Computed values

* zinc-blende GaN [F-43m], +3% shear strain between [110] and [001]: GFN1-xTB (tight binding) energy difference ΔE with respect to the unstrained lattice 2.535 meV atom⁻¹, shearing stress 2.090 GPa
* CdIr2Sn2 [P-3m1], +3% biaxial strain in the (0001) plane: CHGNet 0.3.0 (machine-learned potential) energy difference ΔE with respect to the unstrained lattice 5.262 meV atom⁻¹, avg. in-plane stress (+ = tension) 1.357 GPa
* GeBi2SeTe3 [R3m], under biaxial strain of +1.2% in the (11-20) plane: r2SCAN+rVV10 energy difference ΔE with respect to the unstrained lattice 1.756 meV atom⁻¹, avg. in-plane stress (+ = tension) 0.730 GPa
* calcium bismuth oxide (Ca4Bi2O) [I4/mmm], +4.5% [100]/[001] shear strain: PET-OMat-S (machine-learned potential) energy difference ΔE with respect to the unstrained lattice 4.305 meV atom⁻¹, shearing stress 1.139 GPa
* zinc selenide (ZnSe) [Fm-3m], +3% biaxial strain in (001), no Poisson relaxation: PET-OMat-S (machine-learned potential) energy difference ΔE with respect to the unstrained lattice 16.34 meV atom⁻¹, avg. in-plane stress (+ = tension) 3.729 GPa
* 8H-ZnS, under biaxial strain of -2.4% in the (10-10) plane: Stillinger-Weber (force field) energy difference ΔE with respect to the unstrained lattice 8.574 meV atom⁻¹, avg. in-plane stress (+ = tension) -3.220 GPa
* Ba2LuPO6 [Fm-3m], under biaxial strain of -0.8% in the (001) plane: GGA-PBEsol energy difference ΔE with respect to the unstrained lattice 1.647 meV atom⁻¹, avg. in-plane stress (+ = tension) -2.694 GPa
* In3Se2S2 [C2/m], under biaxial strain of -1.5% in the (001) plane: PET-OMat-S (machine-learned potential) energy difference ΔE with respect to the unstrained lattice 2.962 meV atom⁻¹, avg. in-plane stress (+ = tension) -1.312 GPa
* stannite Cu2CdSnSe4, under biaxial strain of -3.6% in the (100) plane: CHGNet 0.3.0 (machine-learned potential) energy difference ΔE with respect to the unstrained lattice 3.484 meV atom⁻¹, avg. in-plane stress (+ = tension) -0.643 GPa
* hexagonal BaBr2, +3% uniaxial deformation along [1-100]: TM energy difference ΔE with respect to the unstrained lattice 3.142 meV atom⁻¹, uniaxial stress (tension positive) 1.028 GPa
* W-Pt-Cd compound WPtCd [P4/nmm], under biaxial strain of +1.5% in the (001) plane: MACE-MPA-0 (machine-learned potential) energy difference ΔE with respect to the unstrained lattice 6.113 meV atom⁻¹, avg. in-plane stress (+ = tension) 3.619 GPa
* In7N2P4As [R3m], -1.5% uniaxial deformation along [11-20]: GGA-PBEsol energy difference ΔE with respect to the unstrained lattice 1.392 meV atom⁻¹, uniaxial stress (tension positive) -1.239 GPa
* Ga2AlBP4 [Amm2], -3% uniaxial deformation along [010]: r²SCAN energy difference ΔE with respect to the unstrained lattice 9.531 meV atom⁻¹, uniaxial stress (tension positive) -5.695 GPa
* magnesium mercury sulfide (MgHgS2) [P3m1], +0.75% uniaxial deformation along [1-100]: r2SCAN+D3(BJ) energy difference ΔE with respect to the unstrained lattice 0.198 meV atom⁻¹, uniaxial stress (tension positive) 0.355 GPa
* Mg5Se2Te3 [I-4m2], -1.6% uniaxial deformation along [001]: optB88-vdW energy difference ΔE with respect to the unstrained lattice 0.488 meV atom⁻¹, uniaxial stress (tension positive) -0.300 GPa
* gallium aluminum arsenide (Ga2AlAs3) [I-4m2], under biaxial strain of +2% in the (001) plane: N12 energy difference ΔE with respect to the unstrained lattice 5.944 meV atom⁻¹, avg. in-plane stress (+ = tension) 2.197 GPa
* lead selenide (PbSe2) [I4/mcm], under biaxial strain of -0.75% in the (001) plane: DFT-LDA energy difference ΔE with respect to the unstrained lattice 0.896 meV atom⁻¹, avg. in-plane stress (+ = tension) -0.761 GPa
* HfTi2SiC4 [P3m1], under biaxial strain of -0.8% in the (0001) plane: r2SCAN+D3(BJ)-ATM energy difference ΔE with respect to the unstrained lattice 1.432 meV atom⁻¹, avg. in-plane stress (+ = tension) -2.233 GPa
* Hg2Zn4S3Se3 [P3m1], -1% uniaxial deformation along [0001]: vdW-DF3-opt2 energy difference ΔE with respect to the unstrained lattice 0.760 meV atom⁻¹, uniaxial stress (tension positive) -0.867 GPa
* indium gallium aluminum antimonide (In3GaAlSb5) [R3m], +4.5% [0001]/[1-100] shear strain: r²SCAN energy difference ΔE with respect to the unstrained lattice 4.587 meV atom⁻¹, shearing stress 0.985 GPa
* scandium gallium aluminum nitride (ScGaAlN3) [I4mm], -0.8% uniaxial deformation along [001]: vdW-DF-C09 energy difference ΔE with respect to the unstrained lattice 0.588 meV atom⁻¹, uniaxial stress (tension positive) -2.387 GPa
* Mg2Cd3S4Se [Imm2], under biaxial strain of -0.75% in the (001) plane: PET-OMAD-S (machine-learned potential) energy difference ΔE with respect to the unstrained lattice 0.391 meV atom⁻¹, avg. in-plane stress (+ = tension) -0.344 GPa
* 3C-SiC [F-43m], +2.25% [110]/[001] shear strain: GGA-PBEsol energy difference ΔE with respect to the unstrained lattice 3.985 meV atom⁻¹, shearing stress 5.484 GPa
* SrCaI4 [P2/m], +1% biaxial strain in the (100) plane: r2SCAN+D3(BJ) energy difference ΔE with respect to the unstrained lattice 0.817 meV atom⁻¹, avg. in-plane stress (+ = tension) 0.301 GPa